First-principles data

BaWO3 (Pm-3m, no. 221) | r2SCAN meta-GGA | net magnetization 0.00 μB per atom
CsMn4NCl6 (F-43m, no. 216) | r2SCAN+U+rVV10 | highest magnetic moment on any atom 3.89 μ_B | Js 0.00 T | energy by which FM order is favored over the best competing order -133 meV per magnetic atom
Y2Ni2O5 (P-1) | r2SCAN+U | highest magnetic moment on any atom 1.66 μ_B | Js 0.00 T | energy by which FM order is favored over the best competing order -82 meV per magnetic atom
FeRhO3 (R3c) | r2SCAN+U | crystal density 6.61 g/cm3 | formation energy with respect to competing phases 3 meV/atom
HfP2S6 (Fdd2, no. 43) | HSE06 hybrid DFT | theoretical bandgap energy 3.34 eV
YSiO2N (Pnma), (100) surface | r2SCAN meta-GGA | E_surf 1.24 J/m^2
Mg10NbV5O16 (Cm, no. 8) | r2SCAN+U | K0 173 GPa
TiCo7 (Fm-3m, no. 225) | r2SCAN meta-GGA | net magnetization 1.32 μB per atom
NaScTe2 (R-3m) | r2SCAN+rVV10 | energy change ΔE on separating out solid tellurium 2.52 eV per Te atom | weight loss as tellurium in the first decomposition step 19.7 %
Hf3WN6 (Cmc21) | r2SCAN meta-GGA | crystal density 10.93 g/cm3 | formation energy with respect to competing phases 43 meV/atom | cohesive energy 7.01 eV atom⁻¹
quadruple perovskite SmCu3Fe4O12 | r2SCAN+U | heat of formation -1.62 eV atom⁻¹
MgZnSe2 (R3m, no. 160) | HSE06 hybrid DFT | net magnetization 0.00 μB per atom
LaCr3As3 (P4/nmm, no. 129) | r2SCAN+rVV10 (remark: the magnetic order is undecided) | net magnetization 0.00 μB per atom
RbAgFeF6 (Cccm, no. 66) | r2SCAN+U | cell volume per atom 16.2 Å^3/atom
CrTi2Te2 (I4/mmm, no. 139) | r2SCAN meta-GGA | heat of formation -0.42 eV atom⁻¹
Mn2NbSn (Fm-3m, no. 225) | r2SCAN meta-GGA | cell volume per atom 16.6 Å^3/atom
(11-20) wurtzite zinc(II) oxide surface | r2SCAN meta-GGA | E_surf 1.17 J/m^2
YCrO3 (yttrium chromite) (R3c, no. 161) | r2SCAN+U | K0 159 GPa; vs experiment: YCrO3 (GdFeO3-type perovskite, Pnma): bulk modulus = 208 GPa (isothermal, from high-pressure compression)
PtGa2SiS6 (P21/c, no. 14) | r2SCAN+rVV10 | cell volume per atom 23.0 Å^3/atom
AuGeNbO5 (P21/c) | r2SCAN meta-GGA | cell volume per atom 11.8 Å^3/atom
BaY3Si2 (Imm2, no. 44) | r2SCAN meta-GGA | heat of formation -0.43 eV atom⁻¹
LiMgVO4 (Cmcm, no. 63) | r2SCAN+rVV10 | heat of formation -2.77 eV atom⁻¹
(0001) Mn3Ir4Ge surface (P-6m2, no. 187) | r2SCAN meta-GGA | E_surf 2.03 J/m^2
CsAgI2 (Cmc21) | r2SCAN meta-GGA | net magnetization 0.00 μB per atom